Calculated properties

With HSE, we obtain for the (001) facet of NiPS (space group P21/c) (10.9 Å thick film) a density of states within about 0.2 eV of the Fermi level of 0.324 states/eV per atom.
Calculations on the (001) facet of Y2FeC2 (space group C2/m) (11.3 Å thick film) with r²SCAN+rVV10 yield a density of states within about 0.2 eV of the Fermi level of 0.497 states/eV per atom, a spin polarisation near the Fermi level of 5.55 % and a largest spin moment on one atom of 1.514 μB.